According to WC, a (100)-oriented surface of SnSi2CGe2 in I-4m2 (slab thickness = 3.7 Å) (remark: doubtful: it includes the strain energy of another functional's geometry) has a surface energy of 0.66 J/m2.

According to MACE-MPA-0 (machine-learned potential), a (110)-oriented surface of B2 IrAl in Pm-3m (slab thickness = 6.3 Å) has a surface energy of 2.00 J/m2.

According to PET-OMat-S (machine-learned potential), a (100)-oriented surface of LaPt2Si2 in P4/nmm (slab thickness = 4.3 Å) has a surface energy of 1.13 J/m2.

At the GGA-PBEsol level, the (010) surface of Sc2S3 in C2/m (21.9 Å film) shows a surface energy of 0.59 J/m2.

At the r²SCAN+rVV10 level, a (001)-oriented surface of rock salt AgCl (slab thickness = 5.4 Å) (remark: doubtful: it includes the strain energy of another functional's geometry) shows a surface energy of 0.35 J/m2.

According to GGA-PBEsol, a (11-20)-oriented surface of Co2PtNi2 in R3m (slab thickness = 3.9 Å) has a surface energy of 2.49 J/m2.

At the rigid-ion Morse (force field) level, a (101)-oriented surface of ordered Mg0.5Zn0.5O in I4_1/amd (slab thickness = 7.7 Å) shows a surface energy of 1.61 J/m2.

At the WC level, the (110) surface of ZnTe in F-43m (6.5 Å film) (remark: doubtful: it includes the strain energy of another functional's geometry) shows a surface energy of 0.42 J/m2. In experiments on it, the surface energy is 0.56 J/m² ((110) face, fracture energy, fracture experiments).

According to PET-OMat-S (machine-learned potential), a (100)-oriented surface of In2AlN3 in Cmc2_1 (slab thickness = 5.1 Å) has a surface energy of 1.49 J/m2.

According to GGA-PBE, a (100)-oriented surface of tetragonal WO3 in P4/ncc (slab thickness = 10.5 Å) (remark: doubtful: it includes the strain energy of another functional's geometry) has a surface energy of 0.80 J/m2.

At the PET-OMAD-S (machine-learned potential) level, the (001) surface of Cu in Fm-3m (7.1 Å film) shows a surface energy of 1.87 J/m2. Measurements on Cu (Fm-3m) find a mean surface energy of 1.67 J/m² (solid-vapour, used for boundary data at 1065 C).

At the GGA-PBEsol level, the (11-20) surface of Au2In3Sn in R3m (4.6 Å film) shows a surface energy of 0.68 J/m2.

At the GGA-PBE level, a (10-10)-oriented surface of 2H-AlP (slab thickness = 10.0 Å) shows a surface energy of 0.79 J/m2.

According to PBE+D3(BJ), the (0001) surface of trigonal Te in P3121 (6.0 Å film) (remark: doubtful: it includes the strain energy of another functional's geometry) has a surface energy of 0.46 J/m2.

At the vdW-DF level, a (100)-oriented surface of TaW in Cmmm (slab thickness = 6.5 Å) (remark: doubtful: it includes the strain energy of another functional's geometry) shows a surface energy of 3.52 J/m2.

According to GGA-PBEsol, a (001)-oriented surface of Ta3Ge5Si in C2 (slab thickness = 13.4 Å) has a surface energy of 1.99 J/m2.

According to MACE-MPA-0 (machine-learned potential), a (110)-oriented surface of RuRhGa2 in Fm-3m (slab thickness = 6.3 Å) has a surface energy of 1.62 J/m2.

According to DFT-LDA, a (110)-oriented surface of FeCoB in Fmmm (slab thickness = 5.3 Å) (remark: doubtful: it includes the strain energy of another functional's geometry) has a surface energy of 3.49 J/m2.

At the MACE-MPA-0 (machine-learned potential) level, the (110) surface of TiCrN2 in P4/mmm (6.2 Å film) shows a surface energy of 1.13 J/m2.

At the GGA-PBEsol level, a (010)-oriented surface of ordered Hf0.5Zr0.5O2 in Pc (slab thickness = 5.0 Å) shows a surface energy of 1.70 J/m2.

According to r²SCAN, a (10-11)-oriented surface of AlB2-type NbB2 in P6/mmm (slab thickness = 16.6 Å) has a surface energy of 1.81 J/m2.

According to r²SCAN, a (001)-oriented surface of Hf2Au in I4/mmm (slab thickness = 17.3 Å) (remark: doubtful: it includes the strain energy of another functional's geometry) has a surface energy of 3.01 J/m2.

According to AM05, the (001) surface of TiAu2 in I4/mmm (12.7 Å film) (remark: doubtful: it includes the strain energy of another functional's geometry) has a surface energy of 2.09 J/m2.

At the r²SCAN level, a (0001)-oriented surface of Sc2O3 in R-3c (slab thickness = 4.8 Å) shows a surface energy of 1.67 J/m2.

At the GGA-PBE level, a (110)-oriented surface of zinc blende InSb (slab thickness = 7.0 Å) shows a surface energy of 0.38 J/m2.

At the r²SCAN+D3(BJ)-ATM level, a (11-20)-oriented surface of Ga2AlP2As in P3m1 (slab thickness = 5.9 Å) (remark: doubtful: it includes the strain energy of another functional's geometry) shows a surface energy of 1.05 J/m2.

At the WC level, a (001)-oriented surface of WMo2 in Fmmm (slab thickness = 6.7 Å) (remark: doubtful: it includes the strain energy of another functional's geometry) shows a surface energy of 3.19 J/m2.

At the MACE-MPA-0 (machine-learned potential) level, a (100)-oriented surface of PtPdSi in I-4m2 (slab thickness = 4.1 Å) (remark: doubtful) shows a surface energy of 1.24 J/m2.

At the PET-MAD-S 1.6 (machine-learned potential) level, a (110)-oriented surface of ZB GaAs (slab thickness = 18.4 Å) shows a surface energy of 0.66 J/m2. Experimentally, it has a surface energy of 0.86 J/m² (zinc-blende, (110) face).

According to DFT-LDA, a (10-10)-oriented surface of stage-1 LiC6 (slab thickness = 14.9 Å) (remark: doubtful: it includes the strain energy of another functional's geometry) has a surface energy of 4.24 J/m2.

At the r²SCAN level, a (11-20)-oriented surface of ordered ZnSe0.2Te0.8 in R3m (slab thickness = 4.2 Å) shows a surface energy of 0.25 J/m2.

According to PBE+D4, a (001)-oriented surface of Mg2ZnSi2 in P2/c (slab thickness = 10.0 Å) (remark: doubtful: it includes the strain energy of another functional's geometry) has a surface energy of 0.90 J/m2.